Simulation summary

compound; space group; functional; remark; ΔE_f [eV/atom]; experiment
Mg3PBrI2; Pm; DFT (PBEsol); -; -1.02; -
Ca6HfSe5S3; Fmm2; MACE-MPA-0 (machine-learned potential); -; -1.96; -
tetrapalladium sulfide; P-421c; r2SCAN meta-GGA; -; -0.23; formation enthalpy = -67 kJ/mol (298 K)
Pb6ZnS2Se5; R3m; MS-PBEl; doubtful: it includes the strain energy of another functional's geometry; -0.35; -